Simulation summary

| Formula | Symmetry | Method | Result |
|---|---|---|---|
| MgZrSn | Pnma | DFT (r2SCAN) | average Bader charge of Mg 1.51 e; average Bader charge of Zr 1.06 e; average Bader charge of Sn -2.56 e |
| ordered Hf<sub>0.5</sub>Zr<sub>0.5</sub>Sn<sub>2</sub> | Amm2 | DFT (r2SCAN) | average Bader charge of Hf 1.29 e; average Bader charge of Zr 1.27 e; average Bader charge of Sn -0.64 e |
| KLiPuCl<sub>5</sub> | C2/c | r²SCAN+U | average Bader charge of K 0.89 e; average Bader charge of Li 0.91 e; average Bader charge of Pu 2.08 e; average Bader charge of Cl -0.77 e |
| Lu<sub>5</sub>Rh<sub>4</sub>Ge<sub>10</sub> | P4/mbm | DFT (r2SCAN) | average Bader charge of Lu 1.68 e; average Bader charge of Rh -1.05 e; average Bader charge of Ge -0.42 e |